With DFT-HSE06, we obtain for a Si dangling bond (backed by three Si, a model of the Pb1 centre) near the interface of SiO2 on a Si(001) substrate (0.6 Å into the Si from interface 2, total charge +1, reaction: Si-H → bare Si + H in a nearby bond) (remark: one path at one site in one model; this method missed its lab check) a reverse reaction barrier of 0.68 eV. Calculations on adsorbed W(C6H6)2 on Si-terminated tetragonal WSi2(112) with optB88-vdW//rev-vdW-DF2 (remark: the same calculation in rev-vdW-DF2 missed its lab check on binding energies) yield a ΔG of adsorption at 200 °C and a pressure of 10 Pa, harmonic adsorbate model of 0.02 eV, a ΔG of adsorption at 300 °C and a pressure of 10 Pa, harmonic adsorbate model of 0.28 eV and a ΔG of adsorption at 400 °C and a pressure of 10 Pa, harmonic adsorbate model of 0.55 eV. With r2SCAN+rVV10, we obtain for an isolated slab with 8 metal-atom layers built from bulk P21/c Hf0.5Zr0.5O2 in the (011) orientation (alternating Hf and Zr planes, +3% biaxial strain, clean surfaces) (remark: not checked against measurements) an avg. bond length (cation layer no. 7 from the higher-vacuum-level surface) of 2.136 Å and an avg. bond length (cation layer no. 8 from the higher-vacuum-level surface) of 2.068 Å. Calculations on V_Ta in a-Ta75Si25 (average over sites) with PBEsol on r2SCAN geometries (remark: not checked against measurements; a learned potential made the glass; sites were chosen for an easy hop of the host's atom) yield a vacancy formation energy relative to bulk Ta of 2.81 eV. With BEEF-vdW on rescaled rev-vdW-DF2 geometries, we obtain for one tungsten atom incorporated on the zirconium sublattice of ZrSi2 at 1.1 Å below the silicon-terminated (021) face (axes c < a < b) (remark: the same calculation in rev-vdW-DF2 missed its lab check on pure metals) a substitution energy E_sub (W on the Zr site, elemental solid reference states) of 1.66 eV and a ΔE_seg (this site minus the equivalent site at 4.6 Å depth) of -0.62 eV. Calculations on nitrogen substituting for oxygen in amorphous InGaZnO4 generated with a cooling rate of 270 K/ps (at an O site with original bond lengths of 1.89, 1.95 and 2.10 Å (Zn–O) and 2.17 Å (In–O)) with HISS (remark: a learned potential made the glass; not checked against measurements, and a related check on crystals missed; a single hole may be bound too weakly; one site in one model) yield an effective correlation energy U of -0.33 eV. With r2SCAN with spin–orbit coupling + Boltzmann transport with a constant mean free path, we obtain for tetragonal Hf2In5 (P4/mbm, No. 127) (cell and coordinates from the r²SCAN meta-GGA) (remark: the same calculation in r2SCAN missed its lab check; so anisotropic that a polycrystal's value can lie far from the mean) a weak-field ordinary Hall coefficient at 295 K with the magnetic field along the a axis of 9.82 ×10⁻¹⁰ m³/C, a low-field ordinary RH (295 K, H ∥ c) of 1.48 ×10⁻¹⁰ m³/C and an ordinary RH at 295 K (low-field limit, directional average, negative if electron-like) of 7.04 ×10⁻¹⁰ m³/C. Calculations on tetragonal P42/nmc HfO2 co-doped with Al on 6.25% of cation sites and F on 3.12% of anion sites (zero external stress, random alloy modelled by one Hf30Al2O62F2 SQS) with DFT (LDA) (remark: the same calculation in r2SCAN+rVV10 missed its lab check; the cell is held, and may deform if free; functionals disagree widely) yield a mean static dielectric constant at fixed strain of 45.5, a lowest eigenvalue of the clamped static dielectric tensor of 19.3, an intermediate principal static κ at fixed strain of 56.3 and a maximum principal static dielectric constant, strain-clamped of 60.8. Calculations on one Cu adatom on free-standing monolayer 1H-MoS2 with two S vacancies, one per face at the closest possible separation, under 2% biaxial tensile strain (at the top of the penetration barrier) with r2SCAN+rVV10 yield a distance from the sheet's mid-plane of 0.00 Å, a Cu Bader charge of -0.49 e, a Hirshfeld atomic spin moment, Cu of 0.02 μB, a total magnetisation of 1 μB, a shortest Cu-Mo distance of 2.22 Å and an energy required to deform the sheet of 2.38 eV. With ωB97M-V//ωB97X-D3(BJ), we obtain for gaseous SiCpMe (name: (cyclopentadienyl)(methyl)silicon) an energy change on structural relaxation of the cation after vertical ionization of -0.90 eV. Calculations on H2PO4⁻-induced splitting of Ga(OH)2(H2O)-NHGa(OH)2(H2O) (GaN model cluster) at its Ga–N bond under aqueous conditions (pathway with the entering group first bound to the metal, at 1 M etchant with 3 more explicit waters) with r2SCAN-D4/SMD//B3LYP-D4 (remark: this method missed its lab check; the change with temperature is unreliable; the metal has fewer neighbors than in many solids, so may react far more easily than its film; the metal may hold too few waters; ωB97M-V's barriers on metals are below measured ones; forms with a further bridge, which can be much lower, were left out) yield a log10 of the per-bond transition state theory rate in s⁻¹ at 80 °C in 1 M etchant of 4.5 and a log10 of the per-bond transition state theory rate in s⁻¹ at 160 °C in 1 M etchant of 5.9. With r2SCAN-D4//ωB97X-D3(BJ), we obtain for the Cl⁻ + SbHCl⁺ ion-pair channel of gas-phase SbHCl2 under electron impact (remark: not checked against measurements) a reaction threshold energy from thermochemistry at 0 K of 8.30 eV.